[rMS-RPBEl] monoclinic Al2TeS4 [C2/m], +3% shear strain between [010] and [100]: reciprocal of the direction-averaged inverse hole effective mass = 1.040 m0
[DFT-PBEsol] rhombohedral Au3KRb2Sb2 [R-3m]: conduction-band effective mass = 0.28 m0
[PBEsol+SOC] tetragonal Co3Fe5 [I4/mmm]: net magnetization = 2.3 μB/atom
[DFT-PBEsol] rhombohedral BiGaMg2O6 [R3]: single-crystal elastic constant C13 = 93.14 GPa, single-crystal elastic constant C33 = 248.2 GPa, single-crystal elastic constant C44 = 77.19 GPa, Poisson's ratio (Voigt–Reuss–Hill average) = 0.281, polycrystalline longitudinal elastic wave velocity vl = 6.393 km s⁻¹, polycrystalline transverse sound velocity = 3.527 km s⁻¹
[MACE-MPA-0 (machine-learned potential)] tetragonal Al3Co6MoNb2 [P4/mmm]: K0 = 214 GPa
[mBJ] cubic SiC2N4 [Pn-3m], +2% biaxial strain in the (001) plane (remark: doubtful): conduction-band effective mass = 0.96 m0
[DFT-r2SCAN] hexagonal BiAuCa [P6_3/mmc], at 2 GPa: unit-cell parameter a = 4.756 Å, length of lattice vector c = 8.026 Å, density = 9.419 g cm⁻³, nearest-neighbor distance averaged over all atoms = 2.964 Å, shortest bond length from Ca to its first coordination sphere = 3.401 Å, distance from Ca to its farthest first-shell neighbor = 3.401 Å
[PBE0@PBE] tetragonal Zn3P2, -2.4% uniaxial strain along [001]: calculated bandgap = 1.5 eV [experiment: unstrained Zn3P2 (tetragonal, P42/nmc): band gap 1.5 eV (direct)]
[DFT-HSE06] Rb4RuO4 [C2/m], on the lattice of Cs4RuO4: calculated bandgap = 1.9 eV
[r²SCAN+D4] monoclinic P2OS2 [C2/m]: reciprocal of the direction-averaged inverse hole effective mass = 1.188 m0
[DFT (LDA)] SrGeF6 [R-3] (remark: doubtful: it relaxed to a cell whose proportions differ from the given one's by over 8%): single-crystal elastic constant C13 = 36.63 GPa, single-crystal elastic constant C33 = 68.16 GPa, single-crystal elastic constant C44 = 24.75 GPa, Poisson's ratio (Voigt–Reuss–Hill average) = 0.391, polycrystalline longitudinal elastic wave velocity vl = 3.886 km s⁻¹, polycrystalline transverse sound velocity = 1.646 km s⁻¹
[DFT (LDA)] tetragonal AlFeGe [P4/nmm]: D(E) averaged from about 0.2 eV below to about 0.2 eV above EF = 0.611 states/eV per atom
[PBEsol+DMFT] orthorhombic VTi3O8 [Immm]: largest paramagnetic-state d-shell local moment at long times = 0.971 μ_B, highest instantaneous on-site magnetic moment of the d electrons = 1.542 μ_B
[DFT-PBEsol] monoclinic Hf3Y4Si3O18 [Cm]: mean atomic volume = 12 Å3/atom
[DFT-PBEsol] Hg2SiSe4 [I-42m] (remark: doubtful): mean electronic dielectric constant ε∞ = 9.391, static refractive index n(0) averaged over directions = 3.064
[MACE-MPA-0 (machine-learned potential)] anti-K2NiF4-type Ca4As2O: shear modulus (VRH average) = 36.92 GPa, Hill-averaged Young's modulus = 91.00 GPa, Poisson's ratio (Voigt–Reuss–Hill average) = 0.232, polycrystalline longitudinal elastic wave velocity vl = 5.643 km s⁻¹, polycrystalline transverse sound velocity = 3.332 km s⁻¹, θD from the mean sound velocity = 385.0 K